[RPBE] Co grain-boundary diffusion in fcc Ir along the Σ5 (210)[001] symmetric tilt boundary (remark: the same calculation in r2SCAN missed its lab check): solute segregation energy from the preferred site in bulk iridium (negative for binding) = -0.16 eV